Calculated properties

hexagonal CuZnBa (P-6m2, #187), lattice parameters set to BaAuCu values by r²SCAN -> intrinsic resistivity at 300 K 26 μΩ-cm
monoclinic Y2TeSeF2 (C2/m, #12) by GGA-PBEsol -> enthalpy of formation -2.7 eV atom⁻¹
Sr2CaRuO6 (I4/m) by r²SCAN+D3(BJ)-ATM -> density of electronic states g(E) within roughly 0.2 eV on either side of the Fermi level 0.309 states/eV per atom, spin polarization around the Fermi energy 99.99 %, maximum local spin moment 1.205 μ_B
monoclinic Li2ThSr2Te5 (C2/m, #12) by HSE -> cell volume per atom 32 Å^3/atom
monoclinic Se2PtS6 (C2/m, #12) by r²SCAN+D3(BJ) -> cell volume per atom 21 Å^3/atom
orthorhombic Ni4PtMn (Cmmm, #65), uniaxially strained by +1.5% along [100] by GGA-PBEsol -> frequency of the lowest Γ-point optical mode (negative values denote imaginary frequencies) 139.8 1/cm
tetragonal Pt3W2Nb (P4/mmm, #123) by r²SCAN (remark: doubtful) -> unscreened plasma frequency along c 5.129 eV, bulk resistivity × MFP, c direction 12.00 10⁻¹⁶ Ω m²
tetragonal AgRh2Ru (P4/mmm, #123) by MACE-MPA-0 (machine-learned potential) -> elastic stiffness constant C44 84.99 GPa, ν_VRH 0.297, longitudinal wave speed cL in a polycrystal 5.093 km/s, transverse elastic wave velocity in the polycrystal 2.735 km/s, Debye temperature (elastic) 369.4 K
rhombohedral CdSiF6 (R-3, #148) by GW (G0W0 from r²SCAN) -> calculated smallest direct gap 9.691 eV
rhombohedral ZnBeSTe (R3m, #160), uniaxially strained by -0.8% along [0001] by LDA (VWN) -> calculated band gap Eg 0.9 eV
orthorhombic Co3Sr2O5 (Immm, #71) by LDA (remark: doubtful: it includes the strain energy of another functional's geometry) -> enthalpy of formation -1.8 eV atom⁻¹
orthorhombic Ru4Sr2Si2AsP (Amm2, #38), uniaxially strained by -3% along [010] by GGA-PBEsol -> cell volume per atom 17 Å^3/atom
trigonal Cd2Cu2Ba3As4 (P-3m1, #164) by HSE -> calculated band gap Eg 0.9 eV
tetragonal Pt3PdNb2Ti6 (I4mm, #107) by PET-OMAD-S (machine-learned potential) (remark: doubtful: the cell and its end members may not have kept one structure) -> E_mix (ref. Ti3NbPd2 and Ti3NbPt2, both P4/mmm) -4.691 meV per atom
monoclinic Al3In2P4Sb (Cm, #8) by r²SCAN-L (remark: doubtful) -> harmonic mean of the directional hole effective masses 0.282 m₀
TaVCo2Sb2 (P-4m2) by rSCAN -> density of electronic states g(E) within roughly 0.2 eV on either side of the Fermi level 0.571 states/eV per atom, spin polarization around the Fermi energy 98.26 %, maximum local spin moment 2.109 μ_B